First-principles data

- RuPtAl2 (Pmmm), P4/mmm order with 33% unlike pairs: PBEsol+DMFT largest screened d-shell local moment in the paramagnetic phase 0.058 μ_B, max. d-shell μ_inst 1.345 μ_B, quasiparticle mass renormalization 1.034
- NiAs-type NbS: PBEsol+DMFT largest screened d-shell local moment in the paramagnetic phase 0.136 μ_B, max. d-shell μ_inst 1.694 μ_B, quasiparticle mass renormalization 1.126